Simulation summary

tungsten monoboride [#15], iridium substituting for tungsten, 1/14 substitution by HSE06 hybrid DFT => D(E) averaged from about 0.4 eV below to about 0.4 eV above EF 0.300 states/eV per atom
Ag4Zn2Al [Cmmm] by SCAN+rVV10 (remark: doubtful) => D(E) averaged from about 0.4 eV below to about 0.4 eV above EF 0.265 states/eV per atom
platinum thallium phosphide Pt5TlP [#123], neutral thallium on the platinum site (11-fold site), 28 atoms/cell by r2SCAN+rVV10 => D(E) averaged from about 0.4 eV below to about 0.4 eV above EF 0.320 states/eV per atom
intermetallic LaCu3Ga4 [#123], neutral gallium on the copper site (8-fold site), 32 atoms/cell by r2SCAN+rVV10+SOC => D(E) averaged from about 0.4 eV below to about 0.4 eV above EF 0.423 states/eV per atom